Computed values

GeSi4C5 [I-4m2], -2.4% [110] uniaxial strain by GFN1-xTB (tight binding) → effective mass of electrons 0.43 m_0
MgSiAs2 [Pna21] by DFT (LDA) → effective mass of electrons 0.37 m_0
Ga3AlN4 [P3m1], +1% biaxial strain in the (0001) plane by DFT (LDA) → effective mass of electrons 0.22 m_0
GeSi3O8 [C2], -1.5% axial strain along [010] at fixed cross-section by DFT-PBEsol → effective mass of electrons 0.59 m_0
TaNbO5 [P21/m], -1.5% (001) biaxial strain by DFT-PBEsol → effective mass of electrons 0.51 m_0
Li9P2N [R-3m] by optB86b-vdW → effective mass of electrons 0.38 m_0
BaPbZr2O6 [P4/mmm], +3% axial strain along [110] at fixed cross-section by DFT-PBE → effective mass of electrons 0.46 m_0
cadmium fluoride [P42/mnm], -1.2% (001) biaxial strain by DFT-PBE → effective mass of electrons 0.42 m_0 [observed: unstrained CdF2 (Fm-3m): electron mass = 0.4 m_e]
Mg2CdO3 [Immm], -1.5% (001) biaxial strain by DFT-PBEsol → effective mass of electrons 0.27 m_0
Mg2STe [P4/mmm], at 8 GPa by DFT-PBE → effective mass of electrons 0.27 m_0
ScTaPd2Pb2 [R3m] by BLYP → effective mass of electrons 0.60 m_0
SnSi6C7 [R3m], at 8 GPa by DFT-r2SCAN → effective mass of electrons 0.44 m_0
pyrochlore indium germanate by revPBE → effective mass of electrons 0.20 m_0
Cd3AlGaSnO8 [Cm], +2% equibiaxial strain in (010), other strain components zero by DFT-PBE → effective mass of electrons 0.15 m_0
GaB2N2P [P3m1], lattice parameters set to AlB2N2P values by DFT-r2SCAN → effective mass of electrons 0.42 m_0
TaNbV2O10 [Pm] by DFT-r2SCAN (remark: doubtful) → effective mass of electrons 1.61 m_0
cubic cadmium sulfide [F-43m] by DFT-PBE → effective mass of electrons 0.12 m_0 [observed: CdS (hexagonal, P63mc): electron mass = 0.21 m_e]
WMo3S8 [Pmm2] by rev-vdW-DF2 (remark: doubtful) → effective mass of electrons 0.70 m_0
SrPbTi2O6 [P4/mmm], -1% (001) biaxial strain by DFT-r2SCAN (remark: doubtful) → effective mass of electrons 0.66 m_0
InGaN2 [P3m1], +1% [0001] uniaxial strain by revPBE (remark: doubtful: the gap is so narrow that the bands may be inverted) → effective mass of electrons 0.05 m_0
barium hexafluorostannate [R-3], +0.75% (0001) biaxial strain by DFT-PBE → effective mass of electrons 0.64 m_0
Sr2HfZrO6 [Pmm2] by DFT-PBEsol → effective mass of electrons 0.57 m_0
antimony selenide, 2D sheet by DFT-r2SCAN → effective mass of electrons 0.14 m_0
InGaAl2N4 [P-42m], +1.6% axial strain along [001] at fixed cross-section by DFT (LDA) → effective mass of electrons 0.21 m_0
GaAlN2 [P3m1], +2% uniaxial strain along [0001], other dimensions held by DFT (LDA) → effective mass of electrons 0.26 m_0
MgAl2SnO6 [R32], at 4 GPa by DFT-PBEsol → effective mass of electrons 0.32 m_0
GaAlSb2 [P-4m2] by DFT-PBE → effective mass of electrons 0.12 m_0
cubic barium titanate, +3% [001] uniaxial strain by DFT-PBEsol → effective mass of electrons 0.57 m_0 [observed: BaTiO3 (P4mm): electron mass = 6.5 m_e (n-type)]
Ge2SeTe, 2D sheet, ΔL/L0 = +2% along the in-plane direction orthogonal to a shortest lattice vector, other dimensions clamped by GLLB-SC → effective mass of electrons 0.57 m_0
Pb3ZrTi2O9 [Pmm2], +2% (001) biaxial strain by DFT-PBE (remark: doubtful) → effective mass of electrons 1.22 m_0
PbZrO3 [Amm2], -1% biaxial strain in the (001) plane by DFT (LDA) → effective mass of electrons 0.33 m_0
Li3NbS4 [P-43m] by optB88-vdW (remark: doubtful) → effective mass of electrons 1.88 m_0